Calculated properties

compound, symmetry, method, mean Cs on-site force constant [N/m], mean Sr on-site force constant [N/m], mean Pa on-site force constant [N/m], mean S on-site force constant [N/m]
Cs3Sr2PaS6, C2/m, r2SCAN+rVV10, 33, 85, 259, 84